Computed values

When solid Sr(C9H23N3)(C2H12B2N)2 (C9H23N3 has SMILES CN(C)CCN(C)CCN(C)C, C2H12B2N has SMILES [BH3-][N+]([BH3-])(C)C) (molecular crystal, space group P21/c, Z = 4 in the primitive cell, hypothetical structure based on the Ba analogue) is calculated with r²SCAN+rVV10//rev-vdW-DF2 (remark: the same calculation in rev-vdW-DF2 missed its lab check on differences between like compounds), the static sublimation energy (no vibrations) is 150.9 kJ/mol and the sublimation enthalpy at 298 K (estimated as the static energy minus 2RT) is 146.0 kJ/mol.

When solid Ru(C6H5O)(C5H5) (C6H5O has SMILES [O-]C=C1C=CC=C1) (molecular crystal, space group P212121, 4 formula units per primitive cell, hypothetical packing copied from the Fe analogue) is calculated with r²SCAN+rVV10//rev-vdW-DF2 (remark: the same calculation in rev-vdW-DF2 missed its lab check on differences between like compounds), the static sublimation energy (no vibrations) is 110.2 kJ/mol and the sublimation enthalpy at 298 K is 103.7 kJ/mol.

When SnCl2 sublimation as Sn2Cl4 vapor (2 formula units per gas molecule) (chain structure, space group Pnma, 4 formula units per primitive cell) is calculated with rev-vdW-DF2 (remark: this method missed its lab check on differences between like compounds; this functional's sublimation energies depend on the pseudopotentials), the static sublimation energy (no vibrations) is 164.7 kJ/mol and the sublimation enthalpy at 298 K is 160.3 kJ/mol.

We ran r²SCAN-D4//rev-vdW-DF2 on the sublimation 2 Cu(O2CtBu)(s) → Cu2C10H18O4(g) (chain structure, space group P-1, 10 formula units per primitive cell) (remark: the same calculation in rev-vdW-DF2 missed its lab check on differences between like compounds) and found that its static sublimation energy (no vibrations) is 161.5 kJ/mol and its sublimation enthalpy at 298 K (estimated as the static energy minus 2RT) is 156.5 kJ/mol.

When solid W(acac)(OMe)3O (molecular crystal in the P21/c structure, primitive cell of 4 formula units) is calculated with rev-vdW-DF2 (remark: this method missed its lab check on differences between like compounds; this functional's sublimation energies depend on the pseudopotentials), the static sublimation energy (no vibrations) is 125.6 kJ/mol, the sublimation enthalpy at 298 K is 120.3 kJ/mol, the energy to separate the crystal into unrelaxed molecules is 135.8 kJ/mol and the energy change of a free molecule on relaxing from its shape in the crystal is -10.2 kJ/mol.

When solid Zr(C13H14)(OMe)(Me) (C13H14 has SMILES CC(C)(c1ccc[cH-]1)c1ccc[cH-]1) (molecular crystal in the P21/c structure, primitive cell of 4 formula units) is calculated with PBE0-D4//rev-vdW-DF2 (remark: the same calculation in rev-vdW-DF2 missed its lab check on differences between like compounds), the static sublimation energy (no vibrations) is 92.4 kJ/mol, the sublimation enthalpy at 298 K (estimated as the static energy minus 2RT) is 87.5 kJ/mol and the D4 dispersion part of the static sublimation energy is 97.6 kJ/mol.

When solid Sn(PMe3)2Cl4 (molecular crystal, space group P21/c, 2 formula units per primitive cell) is calculated with r²SCAN-D4//rev-vdW-DF2 (remark: the same calculation in rev-vdW-DF2 missed its lab check on differences between like compounds), the static sublimation energy (no vibrations) is 143.2 kJ/mol, the sublimation enthalpy at 298 K is 137.9 kJ/mol and the D4 dispersion part of the static sublimation energy is 67.7 kJ/mol.

When the sublimation 1/2 Al2(C5H10N)2H4(s) → AlC5H12N(g) (C5H10N has SMILES C1CC[N-]CC1) (molecular crystal, space group P21/c, 2 formula units per primitive cell) is calculated with r²SCAN-D4//rev-vdW-DF2 (remark: the same calculation in rev-vdW-DF2 missed its lab check on differences between like compounds), the static sublimation energy (no vibrations) is 172.0 kJ/mol and the sublimation enthalpy at 298 K is 165.6 kJ/mol.

When solid Ga(thf)Cl3 (molecular crystal in the P21/m structure, primitive cell of 2 formula units) is calculated with PBE0-D4//rev-vdW-DF2 (remark: the same calculation in rev-vdW-DF2 missed its lab check on differences between like compounds), the static sublimation energy (no vibrations) is 94.1 kJ/mol, the sublimation enthalpy at 298 K is 88.9 kJ/mol and the D4 dispersion part of the static sublimation energy is 80.9 kJ/mol.

When WSF4 sublimation as W2F8S2 vapor (2 formula units per gas molecule) (chain structure, space group Pca21, 8 formula units per primitive cell) is calculated with r²SCAN-D4//rev-vdW-DF2 (remark: the same calculation in rev-vdW-DF2 missed its lab check on differences between like compounds), the static sublimation energy (no vibrations) is 95.4 kJ/mol and the sublimation enthalpy at 298 K is 90.8 kJ/mol.

We ran r²SCAN-D4//rev-vdW-DF2 on BeCl2 sublimation as Be2Cl4 vapor (2 formula units per gas molecule) (chain structure, space group Ibam, 2 formula units per primitive cell) (remark: the same calculation in rev-vdW-DF2 missed its lab check on differences between like compounds) and found that its static sublimation energy (no vibrations) is 152.2 kJ/mol and its sublimation enthalpy at 298 K is 148.3 kJ/mol.

When solid Ti(C15H27NSi)(C4H6) (C15H27NSi has SMILES Cc1c(C)c(C)[c-]([Si](C)(C)[N-]C(C)(C)C)c1C, C4H6 has SMILES C=CC=C) (molecular crystal, space group P212121, 4 formula units per primitive cell, an ordered model of a disordered crystal) is calculated with PBE0-D4//rev-vdW-DF2 (remark: the same calculation in rev-vdW-DF2 missed its lab check on differences between like compounds), the static sublimation energy (no vibrations) is 104.4 kJ/mol, the sublimation enthalpy at 298 K (estimated as the static energy minus 2RT) is 99.4 kJ/mol and the D4 dispersion part of the static sublimation energy is 116.5 kJ/mol.

We ran rev-vdW-DF2 on the sublimation 1/2 In2(CH2SiMe3)4(OSiMe3)2(s) → InC11H31OSi3(g) (CH2SiMe3 has SMILES C[Si](C)(C)[CH2-]) (molecular crystal in the P-1 structure, primitive cell of 2 formula units) (remark: this method missed its lab check on differences between like compounds; this functional's sublimation energies depend on the pseudopotentials) and found that its static sublimation energy (no vibrations) is 175.8 kJ/mol and its sublimation enthalpy at 298 K (estimated as the static energy minus 2RT) is 170.8 kJ/mol.

We ran rev-vdW-DF2 on solid C12H32GeN4 (SMILES CC(C)[NH][Ge]([NH]C(C)C)([NH]C(C)C)[NH]C(C)C) (molecular crystal, space group C2, 1 formula unit per primitive cell, hypothetical packing copied from the Si analogue) (remark: this method missed its lab check on differences between like compounds; this functional's sublimation energies depend on the pseudopotentials) and found that its static sublimation energy (no vibrations) is 138.8 kJ/mol, its sublimation enthalpy at 298 K (estimated as the static energy minus 2RT) is 133.8 kJ/mol, its energy to separate the crystal into unrelaxed molecules is 142.3 kJ/mol and its energy change of a free molecule on relaxing from its shape in the crystal is -3.5 kJ/mol.

When solid Ba(C5Me5)2(C4H13N3) (C4H13N3 has SMILES NCCNCCN) (molecular crystal, space group C2/c, 4 formula units per primitive cell, an ordered model of a disordered crystal) is calculated with r²SCAN-D4//rev-vdW-DF2 (remark: the same calculation in rev-vdW-DF2 missed its lab check on differences between like compounds), the static sublimation energy (no vibrations) is 161.2 kJ/mol, the sublimation enthalpy at 298 K (estimated as the static energy minus 2RT) is 156.2 kJ/mol and the D4 dispersion part of the static sublimation energy is 89.5 kJ/mol.

We ran PBE0-D4//rev-vdW-DF2 on solid Ga(C6H15Sb)(tBu)3 (C6H15Sb has SMILES C[CH2][Sb]([CH2]C)[CH2]C) (molecular crystal in the P21/c structure, primitive cell of 4 formula units) (remark: the same calculation in rev-vdW-DF2 missed its lab check on differences between like compounds) and found that its static sublimation energy (no vibrations) is 108.2 kJ/mol, its sublimation enthalpy at 298 K (estimated as the static energy minus 2RT) is 103.2 kJ/mol and its D4 dispersion part of the static sublimation energy is 121.2 kJ/mol.

When solid Ru(C8H10O)(acac)2 (C8H10O has SMILES C1=CC2CC=CC(C1)O2) (molecular crystal in the P-1 structure, primitive cell of 2 formula units) is calculated with r²SCAN+rVV10//rev-vdW-DF2 (remark: the same calculation in rev-vdW-DF2 missed its lab check on differences between like compounds), the static sublimation energy (no vibrations) is 152.4 kJ/mol and the sublimation enthalpy at 298 K (estimated as the static energy minus 2RT) is 147.4 kJ/mol.

We ran r²SCAN-D4//rev-vdW-DF2 on solid Zn(C8H14NO)2 (C8H14NO has SMILES CCCN=C(C)C=C(C)[O-]) (molecules packed in space group C2, Z(primitive) = 2) (remark: the same calculation in rev-vdW-DF2 missed its lab check on differences between like compounds) and found that its static sublimation energy (no vibrations) is 134.6 kJ/mol, its sublimation enthalpy at 298 K (estimated as the static energy minus 2RT) is 129.6 kJ/mol and its D4 dispersion part of the static sublimation energy is 78.7 kJ/mol.

When solid Ti(C10H18P3)2 (C10H18P3 has SMILES CC(C)(C)c1p[p-]c(C(C)(C)C)p1) (molecular crystal, space group C2221, 2 formula units per primitive cell, an ordered model of a disordered crystal) is calculated with PBE0-D4//rev-vdW-DF2 (remark: the same calculation in rev-vdW-DF2 missed its lab check on differences between like compounds), the static sublimation energy (no vibrations) is 132.1 kJ/mol, the sublimation enthalpy at 298 K (estimated as the static energy minus 2RT) is 127.1 kJ/mol and the D4 dispersion part of the static sublimation energy is 160.2 kJ/mol.

When the sublimation 1/2 Al2(C6H9F3NO)2(Me)4(s) → AlC8F3H15NO(g) (C6H9F3NO has SMILES CC(C)(C)N=C([O-])C(F)(F)F) (molecular crystal, P21/c, Z = 2 (primitive cell), ordered model of the disordered structure) is calculated with r²SCAN-D4//rev-vdW-DF2 (remark: the same calculation in rev-vdW-DF2 missed its lab check on differences between like compounds), the static sublimation energy (no vibrations) is 90.4 kJ/mol and the sublimation enthalpy at 298 K (estimated as the static energy minus 2RT) is 85.5 kJ/mol.

When solid Ga(iPr-amd)3 (molecular crystal, space group R3, 1 formula unit per primitive cell, hypothetical packing copied from the In analogue, an ordered model of a disordered crystal) is calculated with r²SCAN+rVV10//rev-vdW-DF2 (remark: the same calculation in rev-vdW-DF2 missed its lab check on differences between like compounds), the static sublimation energy (no vibrations) is 150.8 kJ/mol and the sublimation enthalpy at 298 K is 147.4 kJ/mol.

We ran r²SCAN+rVV10//rev-vdW-DF2 on the sublimation 1/2 Ti2(C6H15NSi)2(NMe2)4(s) → TiC10H27N3Si(g) (C6H15NSi has SMILES CC[Si]([N-2])(CC)CC) (molecular crystal in the P21/c structure, primitive cell of 2 formula units) (remark: the same calculation in rev-vdW-DF2 missed its lab check on differences between like compounds) and found that its static sublimation energy (no vibrations) is 312.7 kJ/mol and its sublimation enthalpy at 298 K is 309.3 kJ/mol.

We ran PBE0-D4//rev-vdW-DF2 on solid Zr(C12H26N2O2)(OiPr)2 (C12H26N2O2 has SMILES CN(CCN(C)CC(C)(C)[O-])CC(C)(C)[O-]) (molecular crystal, space group P-1, Z = 2 in the primitive cell, hypothetical structure based on the Ti analogue) (remark: the same calculation in rev-vdW-DF2 missed its lab check on differences between like compounds) and found that its static sublimation energy (no vibrations) is 99.1 kJ/mol, its sublimation enthalpy at 298 K (estimated as the static energy minus 2RT) is 94.2 kJ/mol and its D4 dispersion part of the static sublimation energy is 114.1 kJ/mol.

When GeH4 in the solid state (molecules packed in space group P212121, Z(primitive) = 4) is calculated with r²SCAN+rVV10//rev-vdW-DF2 (remark: the same calculation in rev-vdW-DF2 missed its lab check on differences between like compounds), the static sublimation energy (no vibrations) is 19.8 kJ/mol and the sublimation enthalpy at 298 K is 15.1 kJ/mol.

When Ru(GeCl3)2(CO)4 in the solid state (molecules packed in space group P21, Z(primitive) = 4) is calculated with rev-vdW-DF2 (remark: this method missed its lab check on differences between like compounds; this functional's sublimation energies depend on the pseudopotentials), the static sublimation energy (no vibrations) is 107.5 kJ/mol, the sublimation enthalpy at 298 K (estimated as the static energy minus 2RT) is 102.5 kJ/mol, the energy to separate the crystal into unrelaxed molecules is 114.8 kJ/mol and the energy change of a free molecule on relaxing from its shape in the crystal is -7.3 kJ/mol.

We ran r²SCAN-D4//rev-vdW-DF2 on the sublimation Al2(C4H7O2)2(Et)4(s) → Al2(C4H7O2)2(Et)4(g) (C4H7O2 has SMILES CC(=O)C(C)[O-]) (molecular crystal, P-1, Z = 2 (primitive cell), ordered model of the disordered structure) (remark: the same calculation in rev-vdW-DF2 missed its lab check on differences between like compounds) and found that its static sublimation energy (no vibrations) is 140.1 kJ/mol, its sublimation enthalpy at 298 K (estimated as the static energy minus 2RT) is 135.2 kJ/mol and its D4 dispersion part of the static sublimation energy is 74.8 kJ/mol.

When solid C2H10BN (SMILES [BH3-][NH+](C)C) (molecular crystal in the P21/c structure, primitive cell of 4 formula units) is calculated with PBE0-D4//rev-vdW-DF2 (remark: the same calculation in rev-vdW-DF2 missed its lab check on differences between like compounds), the static sublimation energy (no vibrations) is 77.7 kJ/mol, the sublimation enthalpy at 298 K is 72.3 kJ/mol and the D4 dispersion part of the static sublimation energy is 35.4 kJ/mol.

When the sublimation 1/2 Cd2(S2CNEt2)4(s) → CdC10H20N2S4(g) (molecular crystal in the P21/c structure, primitive cell of 2 formula units) is calculated with r²SCAN-D4//rev-vdW-DF2 (remark: the same calculation in rev-vdW-DF2 missed its lab check on differences between like compounds), the static sublimation energy (no vibrations) is 157.3 kJ/mol and the sublimation enthalpy at 298 K is 153.7 kJ/mol.

We ran r²SCAN-D4//rev-vdW-DF2 on solid Zr(C5H4SiMe3)(C7H7) (C5H4SiMe3 has SMILES C[Si](C)(C)c1cc[cH-]c1, C7H7 has SMILES C1=CC=C[CH-]C=C1) (molecular crystal, space group P21/c, 4 formula units per primitive cell) (remark: the same calculation in rev-vdW-DF2 missed its lab check on differences between like compounds) and found that its static sublimation energy (no vibrations) is 104.1 kJ/mol, its sublimation enthalpy at 298 K is 98.5 kJ/mol and its D4 dispersion part of the static sublimation energy is 65.8 kJ/mol.

We ran r²SCAN+rVV10//rev-vdW-DF2 on solid Zn(C9H16NO2)2 (C9H16NO2 has SMILES COCCCN=C(C)C=C(C)[O-]) (molecular crystal in the P2/c structure, primitive cell of 2 formula units) (remark: the same calculation in rev-vdW-DF2 missed its lab check on differences between like compounds) and found that its static sublimation energy (no vibrations) is 183.9 kJ/mol and its sublimation enthalpy at 298 K is 179.6 kJ/mol.

When the sublimation Al2(C8H15N2)2(Me)4(s) → Al2(C8H15N2)2(Me)4(g) (C8H15N2 has SMILES CC(C)(C)N=C1CCC[N-]1) (molecular crystal in the P21/c structure, primitive cell of 4 formula units) is calculated with r²SCAN+rVV10//rev-vdW-DF2 (remark: the same calculation in rev-vdW-DF2 missed its lab check on differences between like compounds), the static sublimation energy (no vibrations) is 151.6 kJ/mol and the sublimation enthalpy at 298 K (estimated as the static energy minus 2RT) is 146.6 kJ/mol.

When solid Ga(C5H10NOS)3 (C5H10NOS has SMILES CCN(CC)C(=O)[S-]) (molecular crystal, space group P-1, Z = 2 in the primitive cell, hypothetical structure based on the In analogue) is calculated with r²SCAN+rVV10//rev-vdW-DF2 (remark: the same calculation in rev-vdW-DF2 missed its lab check on differences between like compounds), the static sublimation energy (no vibrations) is 178.2 kJ/mol and the sublimation enthalpy at 298 K (estimated as the static energy minus 2RT) is 173.3 kJ/mol.